Computed values

compound; space group; system; functional; magnetic-ion share of the DMFT DOS at the gap edge where that share is smaller (0 if gapless or if a wide band sets the gap) [%]
CoNiSi; Pnma; double counting: fixed, kelvin: 600; r²SCAN+DMFT at 600 K with a fixed double counting; 0.00
MoCr4; I4/m; double counting: fixed, kelvin: 600; r²SCAN+DMFT at 600 K with a fixed double counting; 0.00
V6O11; P-1; double counting: fixed, bands: pbesol, kelvin: 600; PBEsol+DMFT at 600 K with a fixed double counting; 0.00
3R-FeCuO₂; -; double counting: following, bands: pbesol, kelvin: 600; PBEsol+DMFT at 600 K with no U on the anions; 15
B20 MnSi; P213; j: 1.1, double counting: fixed, kelvin: 600; r²SCAN+DMFT at 600 K with J = 1.1 eV and a fixed double counting; 0.00
MnTi2O4; Fd-3m; u: 7.0, double counting: following, kelvin: 600; r²SCAN+DMFT at 600 K with U = 7 eV; 0.00
alpha-Sr2VO4; I4/mmm; double counting: following, kelvin: 600; r²SCAN+DMFT at 600 K; 0.00
intermetallic Sc₄CoPd₃; Im-3m, cubic; double counting: fixed, kelvin: 600; r²SCAN+DMFT at 600 K with a fixed double counting; 0.00